* CrRu2Pb (R-3m), on the lattice of CrRu2Sn: optB86b-vdW calculated band gap 0.00 eV